Calculated properties

When Ba4PHS2 (Imma) is calculated with DFT-HSE06, the calculated band gap is 1.36 eV.

When Sn3In8Sr3 (Immm) is calculated with DFT-r2SCAN, the calculated band gap is 0.00 eV.

When YMg3Rh8 (R3m) is calculated with DFT-r2SCAN, the calculated band gap is 0.00 eV.

We ran r²SCAN+rVV10 on FeIn2Se4 (I-4) and found that its calculated band gap is 0.54 eV.